## AuCuAl4 intermetallic (space group Cmme, orthorhombic), substitutional Cd on the Al site (next to 11 Al and 4 Cu), 3.12% Cd doping
r2SCAN results
density of states within about 0.4 eV of the Fermi level: 0.333 states/eV per atom

## HfPt2S6 (space group P-31m), sheet, 1 layer
PBEsol results
ionization energy: 6.14 eV